Computed values

When MoO2Br2* + SiH3* → MoO2Br* + SiH3Br* on Mo/Si-terminated t-MoSi2(110) is calculated with harmonic transition-state theory on rev-vdW-DF2 (remark: this method missed its lab check on barriers; close to its periodic image, so may depend on the cell's size), the lg(k_f/s⁻¹) at 200 °C, site-normalised, unit coverages is 6.3, the lg(k_f/s⁻¹) at 300 °C, site-normalised, unit coverages is 7.6, the lg(k_f/s⁻¹) at 400 °C, site-normalised, unit coverages is 8.5 and the log₁₀(k_−1/s⁻¹), reverse step, per site with θ = 1 for each reacting adsorbate, T = 300 °C is 8.3. When an O atom (bonded to 4 Ga; 3.79 Å from the defect) at interstitial H (charge -1; as H on metal; nearest metals Ga at 1.7 Å, Ga at 1.9 Å, Ga at 2.8 Å, Ga at 3.2 Å and Ga at 3.3 Å) in Ga2O3 in the amorphous state is calculated with r²SCAN (remark: not checked against measurements; a learned potential made the glass; usually not the lowest form at this charge; without the cell's charged background, about 0.2 eV higher per unit of positive charge; with the core hole its sign may differ), the O 1s XPS binding energy shift (initial-state approximation) referenced to the mean of all O sites in the defect-free film is 0.21 eV and the O 1s binding energy shift without final-state effects, relative to the same atom in the absence of the defect is -0.58 eV. We ran HSE06 on a complex of Ti on the Zr site and an O vacancy (Ti_Zr–V_O) in monoclinic ZrO2 [No. 14] (ground-state structure at each charge state q) (remark: not checked against measurements) and found that its (+/0) thermodynamic transition level above the valence band edge is 4.19 eV, its pressure derivative of the (+1/0) level position above the valence-band maximum is -4 meV/GPa and its pressure coefficient of E_C − ε(+1/0) is 0 meV/GPa. We ran HISS on a regular As-As bond with added NH near the interface of Al2O3 on As-terminated GaAs(001) (distance from interface 1 1.0 Å, within GaAs, upper (001) face ending in As and adjoining Al2O3) (remark: one site in one model; a lower structure may be missing; the passivant doesn't stay bonded at the defect; includes a wider rearrangement of the stack; the same calculation in HSE06 missed its lab check) and found that its defect transition level (-1/-2) above E_V of GaAs is 0.40 eV. When MeOH adsorbed on β-Si3N4(0001) with 6.0 Cl and 6.0 NH per nm² (molecular adsorbate, areal density 0.67 nm⁻²) is calculated with ωB97M-V//r2SCAN+rVV10 (remark: not checked against measurements), the ΔE_ads (negative means binding) is -0.26 eV. When vanadium (V, which isn't a vacancy) on Hf's site in HfSiO4 [I41/amd] (charge -2, spin 3/2, about C2v symmetry, nucleus: O with 1 Si at 1.59 Å and 1 Hf at 2.00 Å, 2.74 Å from the atom with the most spin, mean of 2 alike) is calculated with HSE06, the ¹⁷O A_iso is -5.75 MHz, the anisotropic ¹⁷O hyperfine coupling constant b (A∥ = a + 2b) is -0.95 MHz, the ¹⁷O quadrupolar coupling constant C_Q is -3.71 MHz, the η_Q is 0.24, the atomic spin population (Voronoi partitioning) is 0.021 electrons and the local s-channel spin population (PAW-sphere projection) is 0.002 electrons. We ran transition-state theory with Eckart tunneling on PBE0-D3(BJ)//ωB97X-D3(BJ) (ωB97X-V for some structures) on the gas-phase ligand exchange WO(CH3)F3 + Al(CH3)3 → WO(CH3)2F2 + Al(CH3)2F (remark: not checked against measurements; overstated, as the saddle lies below the reactants) and found that its log10 of the high-pressure-limit rate constant (cm³ molecule⁻¹ s⁻¹) at 100 °C is -9.8, its log10 of the high-pressure-limit rate constant (cm³ molecule⁻¹ s⁻¹) at 200 °C is -10.8, its log10 of the high-pressure-limit rate constant (cm³ molecule⁻¹ s⁻¹) at 300 °C is -11.6 and its log10 of the high-pressure-limit rate constant (cm³ molecule⁻¹ s⁻¹) at 400 °C is -12.1. We ran LAK on r2SCAN geometries on an O atom (neighbours Ga at 1.89 Å (which has 3 O), Zn at 1.94 Å (4 O), Zn at 2.08 Å (4 O), Zn at 2.18 Å (4 O); 3.07 Å from the defect) at an O vacancy holding one H (charge 0; as H on metal; the missing O was bonded to 2 Ga and 1 Zn; nearest metals Ga at 1.8 Å, Ga at 1.8 Å, Zn at 1.9 Å, Zn at 3.3 Å and Zn at 3.4 Å) in gallium zinc oxide (amorphous, 1 Ga per 5 Zn) (remark: not checked against measurements; a learned potential made the glass; it may ionize in a larger cell; this form is never the stable one in HSE06) and found that its ¹⁷O Fermi contact term is -61.3 MHz, its smallest-magnitude principal component of the oxygen-17 hyperfine interaction is -50.7 MHz, its intermediate-magnitude principal value of the ¹⁷O hyperfine tensor is -50.9 MHz and its oxygen-17 principal hyperfine parameter A of largest magnitude is -82.4 MHz. When a Ga atom (with a share of the trapped electrons; neighbours O at 1.85 and 1.86 Å; nearest metal In at 2.76 Å; 2.73 Å from the defect) at an O vacancy (charge 0; the missing O was bonded to 1 In and 2 Zn; nearest metals Zn at 1.9 Å, Zn at 2.0 Å, Ga at 2.7 Å, In at 2.7 Å and Zn at 3.5 Å) in amorphous In-Ga-Zn oxide (In:Ga:Zn = 1:1:2) is calculated with LAK on r2SCAN geometries (remark: such values missed their lab check; a learned potential made the glass), the ⁷¹Ga quadrupolar coupling constant C_Q is 54.3 MHz and the asymmetry parameter η of the electric field gradient tensor is 0.44. We ran r2SCAN molecular dynamics on the recoil ejection of O from the surface of fluorinated bixbyite-phase Y2O3 (111) surface with 3.1 bridging F per nm² (momentum imparted along the outward normal to O lying 0.55 Å below the uppermost atom and held to the surface by 3 O-Y bonds, 1.94 nm² surface cell at 0 K) (remark: not checked against measurements; from the kinematics of one elastic head-on hit from behind, so not a sputtering threshold) and found that its minimum He ion energy needed to transfer the threshold recoil energy is 16.3 eV, its minimum Ne ion energy needed to transfer the threshold recoil energy is 10.6 eV, its minimum Ar ion energy needed to transfer the threshold recoil energy is 12.8 eV, its minimum Kr ion energy needed to transfer the threshold recoil energy is 19.4 eV, its minimum Xe ion energy needed to transfer the threshold recoil energy is 26.9 eV and its minimum incident electron energy to transfer the threshold recoil energy is 71.1 keV. When the third intermediate in the aqueous cleavage of the Si-O bond of SiF-O at a corner of the prism Si6O9, on the edge between its two triangles, whose other corners bear H (a cluster model of SiO2) by HF2⁻ (3 further explicit waters, etchant at 1 mol/L, associative path; at this point: adduct) is calculated with B3LYP-D4/C-PCM, the Si–O_LG distance (LG: leaving group) is 2.054 angstrom. We ran ωB97X-D3(BJ) on gaseous SeMe(OtBu)⁻ (doublet, anion of: (tert-butoxo)(methyl)selenium) and found that its Se–C distance (center to ligand) is 1.940 angstrom, its d(Se–O) is 2.450 angstrom and its C–Se–O valence angle is 80 degrees. We ran LDA on r2SCAN+rVV10 geometries on the 180° domain wall on the (11-20) plane in wurtzite CuBr (armchair inversion domain boundary, -3% biaxial strain perpendicular to the c axis) (remark: not checked against measurements; the functionals may have ended in unlike forms of the wall; a lower form on the path isn't counted) and found that its domain wall energy is -16.4 mJ/m². We ran HSE06 on r2SCAN+rVV10 geometries on polar o-Hf0.25Zr0.75O2 with 12.5% of the cations replaced by Y and 3.12% of the O sites left vacant as compensation (all stresses relaxed to zero, one SQS model Zr21Hf7Y4O62, homogeneous (not domain-wall) switching with polar and spacer layers swapped) (remark: a more distorted form of the stress-free polar phase is lower) and found that its computed bandgap energy (at the transition state) is 5.24 eV. When a complex of S on a lattice site and a F interstitial (S_Si–F_i) in c-Si (defect charge 0, near-Cs geometry, strictly C1) is calculated with PBEsol at r2SCAN's lattice, the bond length r(F–Si) at the defect centre (64-site cell, one-point Brillouin-zone sampling) is 1.648 angstrom and the average S–Si bond length (3 bonds of the defect S, 64-site supercell, single k-point) is 2.313 angstrom. When water-driven Si-N bond cleavage of SiF2-NH in cyclic SiF2NH(SiH2NH) (SiNx cluster) in aqueous solution (associative mechanism, in pure water, 3 extra water molecules treated explicitly) is calculated with PBE0-D3(BJ)/SMD//B3LYP-D4 (remark: this method missed its lab check; the change with temperature is unreliable; ωB97M-V's Si-N barriers are far below those from measured etch rates), the common logarithm of the transition-state theory (TST) rate per bond per second in pure water at 80 °C is 7.4 and the common logarithm of the transition-state theory (TST) rate per bond per second in pure water at 160 °C is 7.1.